Simulation summary

We ran HSE on Ta4CrW3N4 (I4mm) and found that its calculated E_gap is 0.00 eV.

When Rb2InBr4Cl (I4mm) is calculated with GGA-PBEsol, the calculated E_gap is 2.58 eV.

We ran GGA-PBEsol on Ge3Se2Te (P3m1) and found that its calculated E_gap is 0.46 eV.

We ran HSE on indium aluminum selenide (InAlSe2) (P4/mmm, No. 123) and found that its calculated E_gap is 0.00 eV.

When SiP2O7 (P6_3/m, No. 176) is calculated with DD-RSH-CAM, the calculated E_gap is 11.16 eV.

When Cu2CdSiSe4 (I-42m, No. 121) is calculated with M05, the calculated E_gap is 2.47 eV.

We ran r2SCAN+D3(BJ) on SnPt2S3Se3 (P3m1, No. 156) and found that its calculated E_gap is 0.72 eV.

When yttrium silver sulfide (YAgS2) (C2/m, No. 12) is calculated with LAK, the calculated E_gap is 2.51 eV.

We ran r2SCAN+rVV10 on Nb3WSeTe7 (R3m, No. 160) and found that its calculated E_gap is 0.00 eV.

We ran r²SCAN on Ga2Al2NP3 (Cm, No. 8) ((100)-plane biaxial strain: +2%, cell clamped out of plane) and found that its calculated E_gap is 0.84 eV.

When SnGeSSe3 (P2_1/m, No. 11) ((100)-plane biaxial strain: +4.5%, cell clamped out of plane) is calculated with HSE06+D3, the calculated E_gap is 1.07 eV.

We ran B1WC on platinum lead hydride (PtPbH6) (R-3m, No. 166) and found that its calculated E_gap is 3.82 eV.